Computed values

When Ca6Sn2Ge in P-62m is calculated with HSE06, the calculated electronic band gap is 0.2 eV.

When LaBi<sub>7</sub>Ti<sub>6</sub>O<sub>24</sub> in P1 is calculated with HSE06, the calculated electronic band gap is 3.8 eV.

When Cs<sub>2</sub>NaGdAt<sub>6</sub> in Fm-3m is calculated with r2SCAN+rVV10, the calculated electronic band gap is 2.2 eV.

We ran r²SCAN on Na<sub>2</sub>Cr<sub>2</sub>TiS<sub>6</sub> in C2/m and found that its calculated electronic band gap is 1.2 eV.

We ran r2SCAN+rVV10 on UNa5Te5 in C2/m, No. 12 and found that its calculated electronic band gap is 0.7 eV.

We ran HSE06 on C<sub>26</sub>H<sub>34</sub>I<sub>2</sub>N<sub>6</sub>Ni in P-1 and found that its calculated electronic band gap is 3.6 eV.

Experimentally, LaRh3 (CeNi3 type, P63/mmc) has a band gap of 0 eV (a metal, no gap). We ran r²SCAN on LaRh<sub>3</sub> in R-3m and found that its calculated electronic band gap is 0.0 eV.

When BaCu3S3 in Pm-3n is calculated with r²SCAN, the calculated electronic band gap is 0.0 eV.

When Tl<sub>2</sub>AgAlF<sub>6</sub> in Fm-3m is calculated with HSE06, the calculated electronic band gap is 4.9 eV.

We ran HSE06 on MgSnMoO6 in P42nm and found that its calculated electronic band gap is 2.5 eV.

We ran HSE06 on YScPt<sub>2</sub>Sb<sub>2</sub> in Pm and found that its calculated electronic band gap is 0.9 eV.

We ran r²SCAN on La<sub>5</sub>Ga<sub>2</sub>Ge in I4/mcm and found that its calculated electronic band gap is 0.0 eV.

When Na<sub>2</sub>InUBr<sub>8</sub> in P2/m is calculated with HSE06, the calculated electronic band gap is 1.1 eV.

When Ba3Sr5Cu6Co2O24 in Cm is calculated with HSE06, the calculated electronic band gap is 0.0 eV.

We ran HSE06 on CuCoV4O12 in P1 and found that its calculated electronic band gap is 2.7 eV.

When CsAgRhF6 in P312 is calculated with HSE06, the calculated electronic band gap is 1.6 eV.

When Ca<sub>2</sub>AgScSe<sub>4</sub> in P2/m is calculated with HSE06, the calculated electronic band gap is 1.3 eV.

We ran HSE06 on KFe(SO4)2 in C2/m and found that its calculated electronic band gap is 3.7 eV.

We ran HSE06 on Ca<sub>2</sub>GaVO<sub>6</sub> in P2<sub>1</sub>/c and found that its calculated electronic band gap is 3.3 eV.

We ran HSE06 on FrAuPo in Pmma and found that its calculated electronic band gap is 1.6 eV.

We ran HSE06 on Y<sub>7</sub>GaS<sub>5</sub> in Cmcm and found that its calculated electronic band gap is 0.0 eV.

When NbPd<sub>2</sub>Au in Pmmn is calculated with r²SCAN, the calculated electronic band gap is 0.0 eV.

We ran HSE06 on SrMgNiF<sub>6</sub> in P-31c and found that its calculated electronic band gap is 6.6 eV.

We ran r²SCAN on Ba<sub>4</sub>Au<sub>3</sub>Sn in Pmm2 and found that its calculated electronic band gap is 0.0 eV.